{"compound": "Zr₅N₂", "space_group": "#15", "system": "(001) face", "method": "r2SCAN+rVV10", "surface energy [J m⁻²]": 2.4}
{"compound": "LaNi2AsN", "space_group": "Cmcm", "system": "(152) surface, no spin", "method": "DFT (r2SCAN)", "surface energy [J m⁻²]": 1.2}
{"compound": "Cs₂GeSe₃", "space_group": "#12", "system": "(010) face", "method": "r2SCAN+rVV10", "surface energy [J m⁻²]": 0.2}
{"compound": "Er2Pd5Au5", "space_group": "C2/m", "system": "(001) surface", "method": "RPBE", "surface energy [J m⁻²]": 0.9}